Simulation summary

Q: What does DFT-PBEsol give for the (010) surface plane of In2AlPAs2 (Imm2, orthorhombic) (12.5 Å thick layer)?
A: The electron affinity is 3.99 eV.

Q: What does DFT-PBE give for a (11-20) thin film of elemental bismuth (roughly 9 Å in thickness, outermost Bi sites occupied by Sn)?
A: The mean distance to the nearest neighbour is 3.006 Å, the height between the outermost atoms is 6.591 Å and the distance from a replaced site to the nearest atom of the rest of the film is 3.006 Å.